Simulation summary

When a top Y atom (originally bonded to 3 O and 3 F) carrying 1 NMe2 (the surface has 1 F fewer) on F-covered bixbyite Y2O3(111) with 3.1 F atoms per nm² (simulation cell with a 1.94 nm² cross-section parallel to the surface) is calculated with r2SCAN+rVV10, the Bader partial charge on the yttrium atom is 2.22 e, the combined Bader charge of the ligands is -0.76 e, the displacement of the Y atom toward the vacuum is 0.03 Å, the bond length from the Y atom to its nearest bonded surface atom is 2.18 Å and the remaining back-bond count of the Y atom to the surface is 5.